Computed values

platinum hafnium silicide (Pt₂HfSi) (space group Cmcm) / DFT-r2SCAN / σ_abs/V for a small spherical nanoparticle in water at λ = 400–700 nm: 8.9 μm²/μm³ / σ_abs/V for a small spherical nanoparticle in water at λ = 700–1350 nm: 4.6 μm²/μm³
zirconium aluminum silicide (Zr₂AlSi) (space group P2₁/m) / DFT-r2SCAN / σ_abs/V for a small spherical nanoparticle in water at λ = 400–700 nm: 14 μm²/μm³ / σ_abs/V for a small spherical nanoparticle in water at λ = 700–1350 nm: 5.9 μm²/μm³